{"compound": "MnFe2Ni5", "space_group": "C222", "method": "DFT (PBEsol)", "net magnetization [Bohr magnetons per atom]": 1.4}
{"compound": "FeGaAlO4", "space_group": "Imma", "method": "DFT (r2SCAN)", "net magnetization [Bohr magnetons per atom]": 0.0}